Calculated properties

gaseous Ta(NtBu)Br2, name: dibromo(tert-butylimido)tantalum | binary-encounter-Bethe (BEB) theory on G0W0 levels//ωB97X-D3(BJ) (remark: not checked against measurements) | total electron ionization (EI) cross-section maximum: 27.3 Å² | electron energy at which the ionization cross section peaks: 68 eV
gaseous CCl2I, name: dichloroiodomethyl radical | binary-encounter-Bethe (BEB) theory on Hartree-Fock orbitals with an ωB97M-V threshold (remark: this method missed its lab check) | total electron ionization (EI) cross-section maximum: 12.7 Å²
gaseous C2F, name: fluoroethynyl radical | binary-encounter-Bethe (BEB) theory on G0W0 levels//ωB97X-D3(BJ) (remark: this method missed its lab check) | total electron ionization (EI) cross-section maximum: 4.64 Å²
gaseous Mo(acac)3, name: tris(acetylacetonato)molybdenum | binary-encounter-Bethe (BEB) theory on Hartree-Fock orbitals with an ωB97M-V threshold (remark: not checked against measurements) | total electron ionization (EI) cross-section maximum: 46.8 Å² | electron energy at which the ionization cross section peaks: 82 eV
gaseous HfHCl3, name: trichlorohydridohafnium | binary-encounter-Bethe (BEB) theory on G0W0 levels//ωB97X-D3(BJ) (remark: not checked against measurements) | total electron ionization (EI) cross-section maximum: 14.4 Å² | electron energy at which the ionization cross section peaks: 68 eV
gaseous ReO(NMe2), name: (dimethylamido)oxorhenium | binary-encounter-Bethe (BEB) theory on G0W0 levels//ωB97X-D3(BJ) (remark: not checked against measurements) | total electron ionization (EI) cross-section maximum: 16.1 Å² | electron energy at which the ionization cross section peaks: 74 eV
gaseous SiMe2(NEtMe), name: (ethylmethylamido)dimethylsilicon | binary-encounter-Bethe (BEB) theory on Hartree-Fock orbitals with an ωB97M-V threshold (remark: this method missed its lab check) | total electron ionization (EI) cross-section maximum: 19.6 Å²
gaseous SnEt2, name: diethyltin | binary-encounter-Bethe (BEB) theory on G0W0 levels//ωB97X-D3(BJ) (remark: this method missed its lab check) | total electron ionization (EI) cross-section maximum: 17.6 Å²
gaseous MoO2Br, name: bromodioxomolybdenum | binary-encounter-Bethe (BEB) theory on G0W0 levels//ωB97X-D3(BJ) (remark: not checked against measurements) | total electron ionization (EI) cross-section maximum: 11.4 Å² | electron energy at which the ionization cross section peaks: 80 eV
gaseous B(CO), name: carbonylboron | binary-encounter-Bethe (BEB) theory on G0W0 levels//ωB97X-D3(BJ) (remark: this method missed its lab check) | total electron ionization (EI) cross-section maximum: 5.00 Å²
gaseous BH(NMe2)2, name: bis(dimethylamino)borane | binary-encounter-Bethe (BEB) theory on G0W0 levels//ωB97X-D3(BJ) (remark: this method missed its lab check) | total electron ionization (EI) cross-section maximum: 19.4 Å²
gaseous HfCl3(NMe2), name: trichloro(dimethylamido)hafnium | binary-encounter-Bethe (BEB) theory on G0W0 levels//ωB97X-D3(BJ) (remark: not checked against measurements) | total electron ionization (EI) cross-section maximum: 22.5 Å² | electron energy at which the ionization cross section peaks: 71 eV
gaseous GeF2(OH), name: difluoro(hydroxo)germanium | binary-encounter-Bethe (BEB) theory on G0W0 levels//ωB97X-D3(BJ) (remark: this method missed its lab check) | total electron ionization (EI) cross-section maximum: 7.10 Å²
gaseous ZrCl2(OH)2, name: dichlorodihydroxozirconium | binary-encounter-Bethe (BEB) theory on G0W0 levels//ωB97X-D3(BJ) (remark: not checked against measurements) | total electron ionization (EI) cross-section maximum: 15.1 Å² | electron energy at which the ionization cross section peaks: 76 eV
gaseous W(CO)2(PH3), name: dicarbonyl(phosphine)tungsten | binary-encounter-Bethe (BEB) theory on G0W0 levels//ωB97X-D3(BJ) (remark: not checked against measurements) | total electron ionization (EI) cross-section maximum: 19.6 Å² | electron energy at which the ionization cross section peaks: 68 eV
gaseous InMe(NEtMe), name: (ethylmethylamido)(methyl)indium | binary-encounter-Bethe (BEB) theory on Hartree-Fock orbitals with an ωB97M-V threshold (remark: this method missed its lab check) | total electron ionization (EI) cross-section maximum: 17.8 Å²
gaseous PdMe2(PMe3), name: dimethyl(trimethylphosphine)palladium | binary-encounter-Bethe (BEB) theory on Hartree-Fock orbitals with an ωB97M-V threshold (remark: not checked against measurements) | total electron ionization (EI) cross-section maximum: 24.3 Å² | electron energy at which the ionization cross section peaks: 74 eV
gaseous Cr(CO)5(N2), name: pentacarbonyl(dinitrogen)chromium | binary-encounter-Bethe (BEB) theory on G0W0 levels//ωB97X-D3(BJ) (remark: not checked against measurements) | total electron ionization (EI) cross-section maximum: 22.0 Å² | electron energy at which the ionization cross section peaks: 94 eV
gaseous SiBr3I, name: tribromoiodosilane | binary-encounter-Bethe (BEB) theory on G0W0 levels//ωB97X-D3(BJ) (remark: this method missed its lab check) | total electron ionization (EI) cross-section maximum: 20.8 Å²
gaseous GeH2(SMe2), name: (dimethyl sulfide)dihydridogermanium | binary-encounter-Bethe (BEB) theory on Hartree-Fock orbitals with an ωB97M-V threshold (remark: this method missed its lab check) | total electron ionization (EI) cross-section maximum: 14.2 Å²
gaseous Sb(OMe), name: methoxoantimony | binary-encounter-Bethe (BEB) theory on Hartree-Fock orbitals with an ωB97M-V threshold (remark: this method missed its lab check) | total electron ionization (EI) cross-section maximum: 8.84 Å²
gaseous BMe(AsH3), name: (arsine)(methyl)boron | binary-encounter-Bethe (BEB) theory on G0W0 levels//ωB97X-D3(BJ) (remark: this method missed its lab check; a ground state's spin is unsure) | total electron ionization (EI) cross-section maximum: 11.5 Å²
gaseous CH2Br2, name: dibromomethane | binary-encounter-Bethe (BEB) theory on G0W0 levels//ωB97X-D3(BJ) (remark: this method missed its lab check) | total electron ionization (EI) cross-section maximum: 11.3 Å²
gaseous SnBr, name: tin monobromide | binary-encounter-Bethe (BEB) theory on Hartree-Fock orbitals with an ωB97M-V threshold (remark: this method missed its lab check) | total electron ionization (EI) cross-section maximum: 9.09 Å²
gaseous TeCl(NiPr2), name: chloro(diisopropylamido)tellurium | binary-encounter-Bethe (BEB) theory on Hartree-Fock orbitals with an ωB97M-V threshold (remark: this method missed its lab check) | total electron ionization (EI) cross-section maximum: 25.5 Å²
gaseous Ir(PF3)4, name: tetrakis(trifluorophosphine)iridium | binary-encounter-Bethe (BEB) theory on G0W0 levels//ωB97X-D3(BJ) (remark: not checked against measurements) | total electron ionization (EI) cross-section maximum: 29.3 Å² | electron energy at which the ionization cross section peaks: 102 eV
gaseous SnH3(SiMe3), name: trihydrido(trimethylsilyl)tin | binary-encounter-Bethe (BEB) theory on Hartree-Fock orbitals with an ωB97M-V threshold (remark: this method missed its lab check) | total electron ionization (EI) cross-section maximum: 17.1 Å²
gaseous Zn(allyl), name: (allyl)zinc | binary-encounter-Bethe (BEB) theory on G0W0 levels//ωB97X-D3(BJ) (remark: this method missed its lab check) | total electron ionization (EI) cross-section maximum: 11.8 Å²
gaseous ScCl3(NMe3), name: trichloro(trimethylamine)scandium | binary-encounter-Bethe (BEB) theory on G0W0 levels//ωB97X-D3(BJ) (remark: not checked against measurements) | total electron ionization (EI) cross-section maximum: 24.7 Å² | electron energy at which the ionization cross section peaks: 72 eV
gaseous ClF5, name: chlorine pentafluoride | binary-encounter-Bethe (BEB) theory on G0W0 levels//ωB97X-D3(BJ) (remark: this method missed its lab check) | total electron ionization (EI) cross-section maximum: 8.86 Å²
gaseous SiCl3(NMe2), name: trichloro(dimethylamino)silane | binary-encounter-Bethe (BEB) theory on Hartree-Fock orbitals with an ωB97M-V threshold (remark: this method missed its lab check) | total electron ionization (EI) cross-section maximum: 18.7 Å²
gaseous InCl3(NH3), name: amminetrichloroindium | binary-encounter-Bethe (BEB) theory on G0W0 levels//ωB97X-D3(BJ) (remark: this method missed its lab check) | total electron ionization (EI) cross-section maximum: 17.4 Å²